{"compound": "SrNiPtGe (strontium nickel platinum germanide)", "space_group": "P2/m, No. 10", "system": "1 + 1 superlattice", "method": "r2SCAN", "mean bond length at the Ni site for 6-fold coordination [Å]": 2.508, "mean bond length at the Pt site for 6-fold coordination [Å]": 2.571}